{"formula": "[Zn(CH3O3S)(H2O)5]⁺(aq)", "case": "octahedral, singlet, ligand bound by 1 sulfuryl O; ligand, in any protonation state: methanesulfonate", "xc": "ωB97M-V/SMD//B3LYP-D4 with no outer waters", "Wiberg bond order from Zn to the ligand's sulfuryl O": 0.12, "zinc–water Wiberg bond order (WBO)": 0.11}
{"formula": "gas-phase reaction [GaH2(vinyl)]2 → 2 GaH2(vinyl)", "xc": "a collision-limit estimate on r²SCAN-D4//PBE0-D3(BJ)", "remark": "not checked against measurements", "log10 of the upper-bound first-order rate constant (s⁻¹) in the high-pressure limit at 200 °C": 8.0, "log10 of the upper-bound first-order rate constant (s⁻¹) in the high-pressure limit at 300 °C": 10.0, "log10 of the upper-bound first-order rate constant (s⁻¹) in the high-pressure limit at 400 °C": 11.4}
{"formula": "intermediate that forms as HBr cleaves the Ti–O bond of an aqueous Ti(OH)3-OTi(OH)3 cluster representing TiO2", "case": "3 further explicit waters, etchant at 1 mol/L, its parts already together, a path on which the metal first binds the new group; at this point: with the bond whole and a new group other than water on the metal", "xc": "ωB97M-V/SMD//B3LYP-D4", "Wiberg bond index (WBI) for the Ti-O bond to the departing group": 0.43, "partial charge on the central Ti from IAO population analysis [e]": 1.31, "IAO partial charge of the leaving oxygen atom [e]": -0.78, "WBI(Ti–Br, new bond)": 0.58}
{"formula": "Ir", "sg": "No. 225", "case": "substitutional S on the Ir site at the 1/2⟨110⟩ 60° dislocation, Burgers vector 1/2⟨110⟩, line along ⟨110⟩, glide plane (111), one defect per 8.1 Å of line", "xc": "r²SCAN on PBEsol geometries", "remark": "this method missed its lab check in other metals", "defect–dislocation binding energy, positive for attraction [eV]": 1.49}
{"formula": "AlMe3 adsorbed on Si(110), with one H on each top Si atom", "case": "coverage 0.80 per nm², intact", "xc": "rev-vdW-DF2//r²SCAN+rVV10", "remark": "not checked against measurements; counts from the monomer, though the vapour can be largely dimers", "E_slab+ads − E_slab − E_ads,free [eV]": -0.44}
{"formula": "pristine W(110)", "case": "reaction HfCp(NMe2)3 → Hf(C5H5)(NMe2)2* + NMe2* (HfCp(NMe2)3 = (cyclopentadienyl)tris(dimethylamido)hafnium) at a full inhibitor layer of isopropanol (bound by iPrOH → C3H7O* + ½ H2; 4.0 per nm²), less one molecule per cell,, 1.48 nm² cell", "xc": "rev-vdW-DF2//r²SCAN+rVV10", "remark": "not checked against measurements; an unconfirmed saddle; the inhibitors move aside, over an unknown barrier", "transition-state energy referenced to the reactants at infinite separation [eV]": 1.99, "activation barrier relative to the adsorbed state [eV]": 2.62, "change in transition-state energy due to the inhibitor (inhibited − uninhibited, most favorable site on each) [eV]": 4.37}
{"formula": "Al(acac)I adsorbed on Al/Co-terminated CoAl(110)", "case": "acac: acetylacetonate", "xc": "rev-vdW-DF2", "remark": "a pose with a barely broken bond is lower; some starts fell apart, so it may be short-lived", "net atoms-in-molecules (AIM) charge of the adsorbate [e]": 0.59, "work function shift on adsorption at 1 adsorbate per 0.91 nm² [eV]": -1.12, "ω_max of the adsorbate (harmonic) [cm-1]": 3119}
{"formula": "methylated amorphous SiO2 (a model of SiOCH), with 2.8 Si-CH3 and 1.4 OH per nm²", "case": "AsH3 adsorbed, 1.45 nm² cell", "xc": "HSE06-D3(BJ)//r²SCAN+rVV10", "remark": "not checked against measurements; one patch of a glass that a learned potential made; the slab may have a lower form", "molecular adsorption energy, E(surface + molecule) − E(surface) − E(molecule) [eV]": -0.50}
{"formula": "the first intermediate in the aqueous cleavage of the Si-N bond of Si(OSiH3)(NH2)2-NHSiH3 (a cluster model of silicon oxynitride) by F⁻", "case": "3 further explicit waters, etchant at 1 mol/L, associative path; at this point: adduct", "xc": "ωB97M-V/SMD//B3LYP-D4", "Wiberg bond index (WBI) for the Si-N bond to the departing group": 0.73, "partial charge on the central Si from IAO population analysis [e]": 1.77, "IAO partial charge of the leaving nitrogen atom [e]": -1.18, "WBI(Si–F, new bond)": 0.41}
{"formula": "AlN (aluminum nitride)", "sg": "No. 186", "case": "wurtzite structure, in biaxial tension in (10-10), equal strains in the plane, free along its normal", "xc": "r2SCAN meta-GGA", "energy relative to the unstrained crystal at 0.8% in-plane biaxial strain [meV per atom]": 1.7, "energy relative to the unstrained crystal at 2% in-plane biaxial strain [meV per atom]": 10.9, "energy relative to the unstrained crystal at 4% in-plane biaxial strain [meV per atom]": 42.7, "energy relative to the unstrained crystal at 6% in-plane biaxial strain [meV per atom]": 93.6, "energy relative to the unstrained crystal at 8% in-plane biaxial strain [meV per atom]": 161.5, "energy relative to the unstrained crystal at 10% in-plane biaxial strain [meV per atom]": 244.1}
{"formula": "(Ga, Sb) co-doped rutile TiO2 with 1 Ga and 1 Sb on Ti sites in 8 formula units", "case": "lowest arrangement found, stress-free, space group Imm2, the ideal rutile cell's axes a ≤ b, single domain at 0 K and fixed strain", "xc": "DFT-LDA", "remark": "the same calculation in r2SCAN+rVV10 missed its lab check; undoped rutile TiO2 comes out much too soft", "effective k value along b over ±1 MV/cm": 101, "P_ind along b at 1 MV/cm [μC cm⁻²]": 8.83, "stored energy density at 1 MV/cm along the b axis [J/cm³]": 4.23}
{"formula": "Si–Si bond oxidation in Si(SiH3)2(OH)-SiH3 (Si cluster model) by aqueous HO2⁻", "case": "1 further explicit water, etchant at 1 mol/L, multistep oxidation", "xc": "r²SCAN-D4/SMD//B3LYP-D4", "remark": "this method missed its lab check; the vibrations don't confirm a saddle; with so few waters the separated reactants lie too high, so the etchant seems too reactive", "relative Gibbs energy of TS2 at 25 °C (forming Si-O, breaking Si-Si and O-O, transferring H, separated reactants = 0) [kJ/mol]": -16.3}
{"formula": "amorphous InGaZnO4 with 6.9 OH per nm²", "case": "reaction O-[C3H9Si]* + Hf(NMe2)4 → O-Hf(NMe2)3* + [C3H9Si]NMe2 (Hf(NMe2)4 = tetrakis(dimethylamido)hafnium) at a full inhibitor layer of (dimethylamino)trimethylsilane (bound by SiMe3(NMe2) + H* → SiC3H9* + C2H7N; 3.4 per nm²), less one molecule per cell,, 1.16 nm² cell, gas at 10 Pa", "xc": "transition-state theory on optB88-vdW//r²SCAN+rVV10", "remark": "not checked against measurements; one patch of a glass that a learned potential made; the slab has a lower form; with estimated vibrations", "log10(k/s⁻¹) from the adsorbed state at 250 °C": -16.2}
{"formula": "isolated neutral H–Mo atom pair", "case": "lowest electronic state found, head-on collision, by centre-of-mass energy", "xc": "scalar-relativistic PBE0", "remark": "not checked against measurements", "closest-approach distance at 1 eV [Å]": 1.199, "closest-approach distance at 3 eV [Å]": 1.111, "closest-approach distance at 10 eV [Å]": 0.940, "closest-approach distance at 30 eV [Å]": 0.738, "closest-approach distance at 100 eV [Å]": 0.519, "closest-approach distance at 300 eV [Å]": 0.3382}
{"formula": "Al adatom on the Lu-terminated C15 Al2Lu(100) surface", "case": "ideal cut, lowest-energy termination", "xc": "r2SCAN meta-GGA", "remark": "this method missed its lab check on pure metals' adatoms; uses lower magnetic states in which it wasn't relaxed; this ideal face wouldn't be stable in equilibrium", "migration energy barrier ΔE_m for the slower of two perpendicular axes in the surface plane [eV]": 1.07, "E_m (faster of two perpendicular surface axes) [eV]": 0.93}
{"formula": "CH2C(OH)CHCO adsorbed on Pt(111)", "xc": "rev-vdW-DF2", "remark": "this method missed its lab check on binding energies", "harmonic-oscillator adsorption free energy at 10 Pa, 200 °C [eV]": -1.40, "harmonic-oscillator adsorption free energy at 10 Pa, 300 °C [eV]": -1.09, "harmonic-oscillator adsorption free energy at 10 Pa, 400 °C [eV]": -0.78}
{"formula": "the gas-phase reaction GeMe3(dmae) → GeMe3 + dmae", "case": "dmae: 2-dimethylaminoethoxo", "xc": "a collision-limit estimate on CCSD(T)//PBE0-D3(BJ)", "remark": "not checked against measurements", "log10 of the upper-bound first-order rate constant (s⁻¹) in the high-pressure limit at 200 °C": -24.4, "log10 of the upper-bound first-order rate constant (s⁻¹) in the high-pressure limit at 300 °C": -16.6, "log10 of the upper-bound first-order rate constant (s⁻¹) in the high-pressure limit at 400 °C": -11.1}
{"formula": "monoclinic HfO2", "sg": "P21/c", "case": "interstitial Mo, charge -3, spin 1/2, about C1 symmetry, nucleus: Mo with 4 O at 2.10 to 2.23 Å and 6 Hf at 2.55 to 2.75 Å, part of the defect and with the most spin", "xc": "r²SCAN on HSE06 geometries", "remark": "this charge is never the stable one", "Voronoi spin population of the atom [electrons]": 0.494}
{"formula": "a-InGaZnO (In:Ga:Zn = 4:2:3)", "case": "O atom (bonded to 1 Ga and 1 Zn; to 1 In, 1 Ga and 1 Zn without the defect; 2.16 Å from the defect) at an O vacancy (charge +2; the missing O was bonded to 1 In, 2 Ga and 1 Zn; nearest metals In at 2.2 Å, Ga at 2.2 Å, Ga at 2.4 Å, Zn at 3.1 Å and Ga at 3.2 Å)", "xc": "LAK on r²SCAN geometries", "remark": "such values missed their lab check; a learned potential made the glass; the structure isn't a minimum in HSE06; the sign means little, as η is near 1", "¹⁷O quadrupolar coupling constant C_Q [MHz]": -4.28}
{"formula": "gas-phase dissociation Al(CH2tBu)Cl2⁻ → AlCl2 + CH2tBu⁻", "xc": "ωB97M-V//ωB97X-D3(BJ)", "remark": "not checked against measurements", "energy of dissociation at 0 K [eV]": 4.15}
{"formula": "amorphous In-Ga-Zn oxide (In:Ga:Zn = 4:1:1)", "case": "In atom (bonded to 6 O; 2.78 Å from the defect) at an O vacancy holding two H (charge +2; as one H on metal and a hydroxyl; the missing O was bonded to 4 In; nearest metals In at 2.1 Å, In at 2.2 Å, In at 2.3 Å, In at 2.7 Å and In at 3.6 Å)", "xc": "LAK on r²SCAN geometries", "remark": "such values missed their lab check, which had only other elements; a learned potential made the glass; includes a lasting rearrangement of the glass", "C_Q (e²qQ/h) of ¹¹⁵In [MHz]": 114}
{"formula": "CH3NCH2* on Al-terminated Al3Ti(110)", "xc": "rev-vdW-DF2", "remark": "this method missed its lab check on binding energies", "harmonic-oscillator adsorption free energy at 10 Pa, 200 °C [eV]": 0.01, "harmonic-oscillator adsorption free energy at 10 Pa, 300 °C [eV]": 0.29, "harmonic-oscillator adsorption free energy at 10 Pa, 400 °C [eV]": 0.56}
{"formula": "pristine Cu(111) surface", "case": "reaction AlMe3 → AlMe2* + Me* (dissociative adsorption), 0.88 nm² cell", "xc": "transition-state theory on RPBE//r²SCAN+rVV10", "remark": "r2SCAN+rVV10 missed its lab check on barriers", "log rate (base 10, s⁻¹ per free site) with the gas at 1 Torr as the initial state, at 400 °C": -4.2}
{"formula": "antipolar Pbca phase of ZrO2 with Sc and Ta substituted on 3.12% and 3.12% of the cation sites, respectively", "case": "stress-free, one quasi-random Zr30ScTaO64 cell", "xc": "r²SCAN+rVV10", "mean atomic charge of Sc from Bader analysis [e]": 2.14, "mean atomic charge of Zr from Bader analysis [e]": 2.69, "mean atomic charge of Ta from Bader analysis [e]": 3.04, "mean atomic charge of O from Bader analysis [e]": -1.34}